The etch step (*Si)SiCl3 → *SiCl + SiCl2(g) (SiCl2 leaving) on Si(111) whose top-layer Si atoms each carry one H (1.15 nm² surface cell) was studied in transition-state theory on ωB97M-V//r2SCAN+rVV10 (remark: r2SCAN+rVV10 missed its lab check on barriers), where its log10 of the rate constant for crossing the barrier (in s⁻¹) at 25 °C equals -18.8, its log10 of the rate constant for crossing the barrier (in s⁻¹) at 250 °C equals -5.0 and its log10 of the rate constant for crossing the barrier (in s⁻¹) at 600 °C equals 2.3.